crystal & system & method & remark & result \\
\hline
Al(C$_{2}$H$_{5}$)$_{2}$Cl(ads) → Al(C$_{2}$H$_{5}$)Cl(ads) + C$_{2}$H$_{5}$(ads) on NiAl(100) with Al termination & - & harmonic transition-state theory on RPBE//rev-vdW-DF2 & - & log10 of the forward rate constant in s⁻¹ (200 °C) 11.0; log10 of the forward rate constant in s⁻¹ (300 °C) 11.3; log10 of the forward rate constant in s⁻¹ (400 °C) 11.5; log10 of the backward rate constant in s⁻¹ (300 °C, per site at unit coverages) 4.4; log10 of the reaction probability per collision from the gas (300 °C) 0.0 \\
the reaction AlH(N(CH3)2)2* → AlH(N(CH3)2)* + N(CH3)2* on Al/Ru-terminated RuAl(110) & - & harmonic transition-state theory on r²SCAN+rVV10//rev-vdW-DF2 & the same calculation in rev-vdW-DF2 missed its lab check on barriers; the slab's lower magnetic state isn't used & log10 of the forward rate constant in s⁻¹ (200 °C) 7.2; log10 of the forward rate constant in s⁻¹ (300 °C) 8.4; log10 of the forward rate constant in s⁻¹ (400 °C) 9.3; log10 of the backward rate constant in s⁻¹ (300 °C, per site at unit coverages) 10.2; log10 of the reaction probability per collision from the gas (300 °C) 0.0 \\
CH$_{3}$CH(CH$_{3}$)OH* → CH$_{3}$CH(CH$_{3}$)O* + H* on EtCp-precovered Rh(111) (1.9 EtCp/nm²) & 1.57 nm² cell & harmonic transition-state theory on r²SCAN+rVV10//rev-vdW-DF2 & the same calculation in rev-vdW-DF2 missed its lab check on clean surfaces' barriers; the slab's lower magnetic state isn't used; may be too fast, as any rise to the separated fragments isn't counted & log10 of the forward rate constant in s⁻¹ (200 °C) 7.5; log10 of the forward rate constant in s⁻¹ (300 °C) 8.4; log10 of the forward rate constant in s⁻¹ (400 °C) 9.0 \\
reaction Ni(dmap)* + H* → Ni* + Hdmap* on Al-terminated Ni2Al3(10-11) & Hdmap: 1-dimethylamino-2-propanol, dmap: 1-dimethylamino-2-propoxide & harmonic transition-state theory on optB88-vdW//rev-vdW-DF2 & the same calculation in rev-vdW-DF2 missed its lab check on barriers; the saddle is only one stage's, and another may be higher; DFT didn't follow the whole path & log10 of the forward rate constant in s⁻¹ (200 °C, per site at unit coverages) -11.0; log10 of the forward rate constant in s⁻¹ (300 °C, per site at unit coverages) -6.7; log10 of the forward rate constant in s⁻¹ (400 °C, per site at unit coverages) -3.8; log10 of the backward rate constant in s⁻¹ (300 °C, per site at unit coverages) 12.2 \\